Compound	Symmetry	Functional	Remark	Bulk modulus divided by modulus of rigidity	Speed of sound (longitudinal) [km s⁻¹]	Shear sound velocity [km s⁻¹]	Average sound velocity [km s⁻¹]	θ_Debye [K]	Lower limit of lattice thermal conductivity [W/m-K]
Pd2AsO4	P-1, #2	DFT-r2SCAN	metallic, and in good metals electrons carry most of the heat	1.53	4.07	2.41	2.67	337	0.89
Ca3CuON2	P4/mmm, #123	DFT-r2SCAN	metallic, and in good metals electrons carry most of the heat	1.73	6.97	3.98	4.42	536	1.4
La3CoRu	P2_1/m, #11	DFT-r2SCAN	metallic, and in good metals electrons carry most of the heat	3.80	3.00	1.32	1.49	151	0.36
Au3Cd5	I4/mcm, #140	DFT-r2SCAN	metallic, and in good metals electrons carry most of the heat	3.40	3.18	1.46	1.65	181	0.46
olivine iron phosphate	Pnma, #62	r²SCAN+U	-	1.15	6.00	3.81	4.19	553	1.5
BaSr2Al2P4	C2/m, #12	r²SCAN+rVV10	-	1.58	4.63	2.71	3.01	298	0.62
laffittite (AgHgAsS3)	-	DFT-r2SCAN	-	2.34	3.13	1.63	1.83	192	0.44
Sr2Ir3CuGa4	P-4m2, #115	DFT-r2SCAN	metallic, and in good metals electrons carry most of the heat	3.88	3.94	1.73	1.95	218	0.58
anti-K2NiF4-type Ba4Sb2O	-	r²SCAN+rVV10	-	1.70	3.64	2.09	2.32	209	0.40
Mg2InSi	P2_1/m, #11	DFT-r2SCAN	metallic, and in good metals electrons carry most of the heat	2.19	4.72	2.52	2.81	303	0.71
ZrTa2Mn9	R-3m, #166	DFT-r2SCAN	metallic, and in good metals electrons carry most of the heat	1.03	4.78	3.11	3.41	415	1.0
Ba4Tb2Cd3S10	Cmc2_1, #36	r²SCAN+rVV10	-	2.11	4.09	2.21	2.46	247	0.54